We ran PET-OMAD-S (machine-learned potential) on Cu2HgSiTe3S in Cm and found that its modulus of rigidity (Hill average) is 22.16 GPa, its VRH-averaged elastic modulus E is 58.90 GPa, its max. Γ phonon freq. (computed cell) is 436.0 cm^-1, its energy of mixing ΔE_mix (reference states: Cu2HgSiTe4 and Cu2HgSiS4, both in space group I-42m) is 16.33 meV atom⁻¹, its polycrystalline Poisson's ratio ν (Hill average) is 0.329 and its polycrystalline longitudinal sound velocity is 3.690 km s⁻¹.